DFT results

An In atom (bonded to 5 O; to 6 O without the defect; 2.56 Å from the defect) at an O vacancy (charge 0; the missing O was bonded to 4 In; nearest metals In at 1.9 Å, In at 2.2 Å, In at 2.6 Å, In at 2.7 Å and Zn at 3.2 Å) in amorphous In-Ga-Zn oxide (In:Ga:Zn = 2:1:1) was studied in DFT-r2SCAN (remark: not checked against measurements; a learned potential made the glass; with the core hole its sign may differ), where its initial-state indium 1s core-electron binding energy minus its mean value in the film without defects equals 0.07 eV and its initial-state indium 1s core-electron binding energy minus that of the same atom without the defect equals 0.25 eV.
Within PBE0-D3(BJ)//ωB97X-D3(BJ), the gas-phase dissociative electron attachment e⁻ + SnH3Me → SnH2Me + H⁻ (remark: not checked against measurements) is found to have a thermodynamic threshold (T = 0 K) of 2.53 eV.